DFT results

Compound, Space group, System, observed, Theory, Remark, Result
U2Ir2Sn, P4/mbm, "(100) surface, 7.6 Å film", -, PBEsol+SOC, doubtful, density of electronic states g(E) within roughly 0.2 eV on either side of the Fermi level 2.166 states/eV per atom; maximum atom-resolved spin moment 1.621 Bohr magnetons; largest single-atom μ_orb (magnitude) 2.080 Bohr magnetons
Ga4Zr8BC3, #166, -, -, PET-OMAD-S (machine-learned potential), -, formation energy -0.73 eV atom⁻¹
Ga5ScN6, #156, "C(N) (site 2 of 6), sublattice concentration 1/18", -, HSE06, -, computed largest Eg near the Fermi energy 1.452 eV; computed energy separation between the highest filled and lowest empty states 1.452 eV; total spin magnetic moment of the cell 1 Bohr magnetons; maximum atom-resolved spin moment 0.368 Bohr magnetons
Be2ZnTe3, Cc, "(010) surface, 18.3 Å film", -, r2SCAN+rVV10, -, electron affinity 3.30 eV
zinc-blende ZnS, -, "Rh(Zn), 3.7% Rh substitution", -, PBEsol, -, total spin magnetic moment of the cell 3 Bohr magnetons; maximum atom-resolved spin moment 1.481 Bohr magnetons
AlCo, #198, -, "AlCo (Pm-3m): band gap = 0 eV (metallic, no gap)", HSE06, -, computed bandgap energy 0.46 eV
YScIn2N4, P4mm, "(110) surface, 4.7 Å film", -, r2SCAN, -, electron affinity 2.96 eV
Cu7Ag2, #148, -, -, HSE12s, -, density of electronic states g(E) within roughly 0.4 eV on either side of the Fermi level 0.223 states/eV per atom
La2NiRuO6, P21/c, "(010) surface, 11.3 Å film", -, HSE06, -, specific surface energy 1.26 J/m2
L12 Al3Ti, -, "Mo(Al), sublattice concentration 1/24", -, LDA, doubtful: it includes the strain energy of another functional's geometry, substitution energy E_sub -0.03 eV
Mg4SrGe3, #123, "neutral V(Ge) (5-fold site), 32-site supercell", -, vdW-DF-cx, "doubtful: the average over energy may be far from the value at the Fermi level itself, and can even change the other way", density of electronic states g(E) within roughly 0.4 eV on either side of the Fermi level 0.198 states/eV per atom
Sn3TaS4Se4, #6, "Cl(Se) (site 1 of 3), sublattice concentration 1/8", -, rVV10, -, substitution energy E_sub -1.24 eV
Al3IrTa2, #194, -, -, r2SCAN, -, density of electronic states g(E) within roughly 0.4 eV on either side of the Fermi level 0.491 states/eV per atom
Pt4S3Se5, -, sheet, -, HISS, -, computed largest Eg near the Fermi energy 2.402 eV; computed energy separation between the highest filled and lowest empty states 2.402 eV
Ni7Pt3 (1 1 0), #25, film thickness 4.2 Å, -, HISS, doubtful: it includes the strain energy of another functional's geometry, specific surface energy 1.36 J/m2
Ga2In9Mg, #123, -, -, PBEsol, -, a 4.368 angstrom; c 15.05 angstrom
ZnRh, #221, -, -, LDA (VWN), -, density of electronic states g(E) within roughly 0.2 eV on either side of the Fermi level 0.799 states/eV per atom; Fermi velocity averaged over the Fermi surface 4.645 10⁵ m/s
ZrSrSe3, #62, -, -, HSE06, -, computed largest Eg near the Fermi energy 0.860 eV; computed energy separation between the highest filled and lowest empty states 0.860 eV
Y5RuAg4, P4/mmm, -, -, MACE-MPA-0 (machine-learned potential), -, elastic stiffness coefficient c44 36.25 GPa; isotropic Poisson ratio (VRH) 0.300; longitudinal wave velocity of the polycrystalline aggregate 4.021 km/s; S-wave velocity of the polycrystalline material 2.150 km/s; ΘD (elastic) 249.9 K
Ir5Rh, Amm2, -, -, MS-PBEl, -, density of electronic states g(E) within roughly 0.4 eV on either side of the Fermi level 1.226 states/eV per atom
Zn2SnSe4, I-42m, "neutral Sn vacancy, 35-atom cell, from the pure elements", -, r2SCAN, -, formation enthalpy 2.76 eV
BiFePb2O6, #12, -, -, LDA, not the ground state, magnetic moment 0.29 μB per atom
A15 V3Ge, Pm-3n, "Na substituting for Ge, 1 in 8", -, r2SCAN, -, density of electronic states g(E) within roughly 0.4 eV on either side of the Fermi level 1.134 states/eV per atom
PdAuIn2, P-3m1, -, -, r2SCAN, -, mean atomic volume 21.2 A^3/atom